Calculated properties

| compound | space group | case | method | remark | result |
|---|---|---|---|---|---|
| BaAgF6(010) surface | C2/m | thickness t = 7.7 Å | HSE06 | - | density of states within about 0.2 eV of the Fermi level 0.270 states/eV per atom |
| SrRuP2O8 | C2/m | Si_P, on 1 of 6 sublattice sites | HSE06 | - | calculated gap between filled and empty levels 0.306 eV; net spin moment of the cell 7 μB; largest spin moment on one atom 1.518 μB |
| MnCo3Al2 | P4/mmm | - | PBEsol | - | transverse speed of sound in a polycrystal 4.050 km/s; elastic Debye temperature 598.8 K |
| Y2Pt3AuAl4 | P-4m2 | Cu_Pt (4-fold site), on 1 of 12 sublattice sites | r2SCAN | - | density of states within about 0.4 eV of the Fermi level 0.541 states/eV per atom |
| Mo2VSnS8 | P3m1 | In_Mo (site 1 of 2), on 1 of 6 sublattice sites | HSE06 | doubtful: it includes the strain energy of another functional's geometry | substitution energy 4.42 eV |
| Li2CaBr4(110) surface | C2/m | thickness t = 16.2 Å | HSE06 | - | calculated smallest direct gap 5.644 eV |
| In2O3 | R-3 | (11-20) surface, 11.1 Å film | PBEsol | - | surface energy 1.20 J/m² |
| NaInGe | F-43m | - | LDA | - | density of states within about 0.4 eV of the Fermi level 0.114 states/eV per atom |
| D019 Ti3Sn | P63/mmc | - | PBEsol | - | density of states within about 0.4 eV of the Fermi level 1.207 states/eV per atom |
| YNi3Zn2 | Cmmm | Hf substituting for Y, 1 in 6 | TM | doubtful: it includes the strain energy of another functional's geometry | substitution energy 0.43 eV |
| In2Si2TeS5 | - | sheet | PBEsol+D3(BJ) | doubtful | electron affinity 4.50 eV |
| CsAlSe2(110) surface | Ama2 | thickness t = 8.3 Å | PBEsol | - | surface energy 0.45 J/m² |
| Ta3Pd7Au2 | I4/mmm | - | r2SCAN+SOC | - | density of states within about 0.4 eV of the Fermi level 0.456 states/eV per atom |
| Ca2Pd4Ge3Si | C222 | Hf_Ca, on 1 of 6 sublattice sites | HISS | - | density of states within about 0.4 eV of the Fermi level 0.340 states/eV per atom |
| HfTaS2Se2 | P3m1 | Se_S⁰ (next to 3 Ta), 24-atom simulation cell, with respect to the elemental phases | r2SCAN+D3(BJ) | - | formation energy 0.43 eV |
| BaRh2In5 | - | (010) surface slab, thickness: approx. 8 Å, indexing: ordered cell, substitution: Mg for outermost In | HSE06 | doubtful | density of states within about 0.2 eV of the Fermi level 0.496 states/eV per atom |
| Y6Al2O(111) surface | Fm-3m | thickness t = 16.4 Å | HISS | - | calculated band gap 0.00 eV |
| Rb4HfTe4(110) surface | I-42m | thickness t = 20.9 Å | HSE06 | - | calculated band gap 2.97 eV |
| Zn6S4SeTe | Cm | Te_Zn⁰ (site 4 of 6), 36-atom simulation cell, with respect to the elemental phases | SevenNet-l3i5 (machine-learned potential) | - | formation energy 2.75 eV |
| Ni8P | I4/mmm | Pt_Ni (next to 11 Ni and 1 P), on 1 of 24 sublattice sites | PBEsol+DMFT | - | largest lasting moment of a d shell in the paramagnet 0.234 μB; largest instantaneous moment of a d shell 1.035 μB |
| Ti5Mo | P-1 | neutral Mo vacancy, 36-atom cell, Mo-rich | r2SCAN+SOC | doubtful: it includes the strain energy of another functional's geometry | formation energy 2.51 eV |
| ordered PbS0.2Te0.8(010) surface | C2/m | thickness t = 6.7 Å | PET-OMat-S (machine-learned potential) | - | surface energy 0.40 J/m² |
| V2Cr3 | I4/mmm | Sn_V, on 1 of 10 sublattice sites | rMS-RPBEl | - | density of states within about 0.4 eV of the Fermi level 0.876 states/eV per atom |
| KAgF4 | I4/mcm | - | HLE17 | doubtful | calculated widest gap near the Fermi level 6.022 eV |